First-principles data

r2SCAN predicts that Na4In3RhSe8 (R-3m) has a m_e* of 0.42 mₑ. MACE-MPA-0 (machine-learned potential) predicts that the CuP₂(001) surface (P2₁/c, No. 14) (3.4 Å thin film) has a surface energy per unit area of 0.7 J/m^2. r2SCAN predicts that Sc2IrAl (P4/mmm) has a DOS within ~0.2 eV of E_F of 0.457 states/eV per atom and an average v_F of 5.050 10⁵ m/s. HSE06 gives the CrLaSe₃(010) surface (Pnma, No. 62) (7.9 Å thin film) (remark: doubtful: it includes the strain energy of another functional's geometry) a surface energy per unit area of 0.8 J/m^2.